Computed values

tetragonal MnTaTi [I4mm, tetragonal], (110) facet, t_film = 10.7 Å by r2SCAN -> density of states within about 0.2 eV of the Fermi level 0.744 states/eV per atom
orthorhombic Ir3MgSr2Sb4 [C222, orthorhombic], Ru_Ir (4-fold site), 1 of 9 replaced by r2SCAN -> density of states within about 0.4 eV of the Fermi level 0.506 states/eV per atom
monoclinic In2Ag2SiS6 [Cc, monoclinic], Ga_Si, 1 of 4 replaced by PBEsol -> substitution energy 1.29 eV
epsilon-iron monosilicide [P2_13, cubic], Ir_Si, Ir doping level: 12.5% by PBEsol (remark: doubtful: the moment doesn't fit the electron count, so bands are partly filled on this k-mesh) -> theoretical gap between filled and empty levels 0.000 eV
tetragonal In3Pd4Hf [I4/mmm, tetragonal], (100) facet, t_film = 9.3 Å by PBEsol -> surface energy 1.19 J/m2
tetragonal Al7Ni4Co3 [P4mm, tetragonal], Fe_Al (site 1 of 7), Fe doping level: 7.14% by r2SCAN (remark: doubtful: the cells may be in different spin or electronic states, so their differences needn't come from the stated change) -> mean distance from the doped site to its 8 nearest neighbours 2.462 Å, change in volume per atom 0.344 %
MgCd2HgS4 [I-42m], As substituting for S, 1 in 16 by HSE06 (remark: doubtful) -> net spin moment of the cell 1 μB, largest spin moment on one atom 0.379 μB
tetragonal ordered Ta1.5Nb0.5Mn [P4/mmm, tetragonal], (101) facet, t_film = 11.7 Å by PBEsol -> surface energy 3.18 J/m2
triclinic H3CdSI3 [P1, triclinic], free-standing 2D crystal, 4 layers thick by HISS (remark: doubtful) -> electron affinity 2.85 eV
tetragonal ZnAgHf [I4mm, tetragonal] by r2SCAN+rVV10 -> density of states within about 0.2 eV of the Fermi level 0.721 states/eV per atom, mean Fermi velocity 4.816 10⁵ m/s
monoclinic Ag5F3Br2 [C2/m, monoclinic], Ag_i^0, 30-atom supercell, referenced to the pure elements by HSE06 (remark: doubtful: it includes the strain energy of another functional's geometry) -> formation energy 1.76 eV
tetragonal Au4MnHf [P4/mmm, tetragonal] by PBEsol -> elastic constant C13 130.7 GPa, elastic constant C33 257.2 GPa, elastic constant C44 61.02 GPa, largest spin moment on one atom 3.983 μB, Poisson's ratio (Hill average) 0.368
Y2LuNi3In3 [Amm2] by MACE-MPA-0 (machine-learned potential) -> volume 20.2 Å³/atom
tetragonal PtMo4Ta5 [P4/mmm, tetragonal], (101) facet, t_film = 12.6 Å by HISS (remark: doubtful: the cells may differ in a second way, such as a distortion that only some of them made, so their differences needn't come from the stated change) -> density of states within about 0.2 eV of the Fermi level 0.487 states/eV per atom
trigonal Sn2Ge9Si [P3m1, trigonal], In_Ge (site 7 of 9), 1 of 36 replaced by r2SCAN (remark: doubtful: the moment doesn't fit the electron count, so bands are partly filled on this k-mesh) -> net spin moment of the cell 0.506 μB, largest spin moment on one atom 0.025 μB
monoclinic Pd3Ag5Pt2Nb2 [Cm, monoclinic] by optB88-vdW -> density of states within about 0.4 eV of the Fermi level 0.659 states/eV per atom